## Cu<sub>2</sub>AlSe<sub>3</sub> [Cc, No. 9]
r2SCAN results
r2SCAN BTE mean free path Λ<sub>50</sub> at 50% thermal conductivity accumulation at 300 K: 150.2 nm
four-phonon scattering fraction for heat-carrying modes at 300 K from the Boltzmann transport equation with r2SCAN: 14.7 %

## NiSnO<sub>3</sub> [R-3, No. 148]
r2SCAN results
r2SCAN BTE mean free path Λ<sub>50</sub> at 50% thermal conductivity accumulation at 300 K: 102.2 nm
four-phonon scattering fraction for heat-carrying modes at 300 K from the Boltzmann transport equation with r2SCAN: 3.7 %